First-principles data

At the the study of doping limits (r2SCAN+rVV10, against HSE06's band edges) level, CsDyCdTe3 [Cmcm, #63] shows a CBM energy minus n-type Fermi-level pinning energy of 0.391 eV and a p-type doping limit above the VBM of -0.22 eV.
According to the study of doping limits (r2SCAN+rVV10, against HSE06's band edges), Cd4ZnO5 [R3m] has a CBM energy minus n-type Fermi-level pinning energy of -2.18 eV and a p-type doping limit above the VBM of 0.68 eV.
At the the study of doping limits (r2SCAN, against HSE06's band edges) level, TlTiWO5F [Ima2, #46] shows a CBM energy minus n-type Fermi-level pinning energy of 1.24 eV and a p-type doping limit above the VBM of 2.27 eV.
At the the study of doping limits (r2SCAN+rVV10, against HSE06's band edges) level, Sm3TmO6 [R-3, #148] shows a CBM energy minus n-type Fermi-level pinning energy of 0.14 eV and a p-type doping limit above the VBM of 0.47 eV.
At the the study of doping limits (r2SCAN, against HSE06's band edges) level, BaMgO2 [Pnma] shows a CBM energy minus n-type Fermi-level pinning energy of 0.07 eV and a p-type doping limit above the VBM of 0.40 eV.
At the the study of doping limits (r2SCAN, against HSE06's band edges) level, In5SnSb3Te [P1] shows a CBM energy minus n-type Fermi-level pinning energy of -0.33 eV and a p-type doping limit above the VBM of 0.27 eV.
According to the study of doping limits (r2SCAN+rVV10, against HSE06's band edges), orthorhombic antiperovskite Ca3SiO [Pnma, #62] has a CBM energy minus n-type Fermi-level pinning energy of -0.45 eV and a p-type doping limit above the VBM of -0.88 eV.
At the the study of doping limits (r2SCAN+rVV10, against HSE06's band edges) level, CuAlP2S6 [R3] shows a CBM energy minus n-type Fermi-level pinning energy of 1.90 eV and a p-type doping limit above the VBM of 1.06 eV.
At the the study of doping limits (r2SCAN, against HSE06's band edges) level, AlSiP3 [Pnma, #62] shows a CBM energy minus n-type Fermi-level pinning energy of -0.332 eV and a p-type doping limit above the VBM of -0.13 eV.
At the the study of doping limits (r2SCAN, against HSE06's band edges) level, AgInS2 [Pna2_1, #33] shows a CBM energy minus n-type Fermi-level pinning energy of -0.15 eV and a p-type doping limit above the VBM of 0.17 eV.
At the the study of doping limits (r2SCAN, against HSE06's band edges) level, Cu2MgSiTe2S2 [C2, #5] shows a CBM energy minus n-type Fermi-level pinning energy of 1.41 eV, a p-type doping limit above the VBM of -0.13 eV and a higher of the two doping limits, each measured into the gap from its band edge of 1.41 eV.
At the the study of doping limits (r2SCAN+rVV10, against HSE06's band edges) level, LiInP2Se6 [C2, #5] shows a CBM energy minus n-type Fermi-level pinning energy of 0.49 eV and a p-type doping limit above the VBM of 0.17 eV.
According to the study of doping limits (r2SCAN, against HSE06's band edges), CaMgO2 [Pnma, #62] has a CBM energy minus n-type Fermi-level pinning energy of -0.01 eV and a p-type doping limit above the VBM of 0.29 eV.
According to the study of doping limits (r2SCAN+rVV10, against HSE06's band edges), Er2TeS2 [Immm, #71] has a CBM energy minus n-type Fermi-level pinning energy of -0.28 eV and a p-type doping limit above the VBM of 0.72 eV.
According to the study of doping limits (r2SCAN, against HSE06's band edges), CdZnGe2P4 [I-4, #82] has a CBM energy minus n-type Fermi-level pinning energy of 0.25 eV, a p-type doping limit above the VBM of 0.13 eV and a higher of the two doping limits, each measured into the gap from its band edge of 0.25 eV.
At the the study of doping limits (r2SCAN, against HSE06's band edges) level, stannite CuZn2InS4 [I-42m] shows a CBM energy minus n-type Fermi-level pinning energy of 0.44 eV, a p-type doping limit above the VBM of 0.43 eV and a lower of the n-type and p-type doping limits of 0.43 eV.
According to the study of doping limits (r2SCAN, against HSE06's band edges), Y3AlO6 [Cmc2_1, #36] has a CBM energy minus n-type Fermi-level pinning energy of 0.52 eV and a p-type doping limit above the VBM of 0.97 eV.
According to the study of doping limits (r2SCAN, against HSE06's band edges), ordered Ga0.875Al0.125P [F-43m, #216] has a CBM energy minus n-type Fermi-level pinning energy of -0.21 eV and a p-type doping limit above the VBM of -0.46 eV.
According to the study of doping limits (r2SCAN, against HSE06's band edges), CuInGeS4 [I-4, #82] has a CBM energy minus n-type Fermi-level pinning energy of 0.66 eV and a p-type doping limit above the VBM of 0.69 eV.
At the the study of doping limits (r2SCAN, against HSE06's band edges) level, Bi2O2S [Pnnm, #58] shows a CBM energy minus n-type Fermi-level pinning energy of -0.36 eV and a p-type doping limit above the VBM of 0.85 eV.
According to the study of doping limits (r2SCAN+rVV10, against HSE06's band edges), Zn2NI [Pnma] has a CBM energy minus n-type Fermi-level pinning energy of -0.41 eV, a p-type doping limit above the VBM of 1.58 eV and a higher of the two doping limits, each measured into the gap from its band edge of 1.58 eV.
At the the study of doping limits (r2SCAN, against HSE06's band edges) level, SrWN3 [P1] shows a CBM energy minus n-type Fermi-level pinning energy of -0.45 eV and a p-type doping limit above the VBM of 1.53 eV.
At the the study of doping limits (r2SCAN, against HSE06's band edges) level, SrZn7O8 [Cm, #8] shows a CBM energy minus n-type Fermi-level pinning energy of -1.11 eV and a p-type doping limit above the VBM of 0.80 eV.
According to the study of doping limits (r2SCAN, against HSE06's band edges), β-GaN has a CBM energy minus n-type Fermi-level pinning energy of -1.53 eV, a p-type doping limit above the VBM of 0.06 eV and a higher of the two doping limits, each measured into the gap from its band edge of 0.06 eV.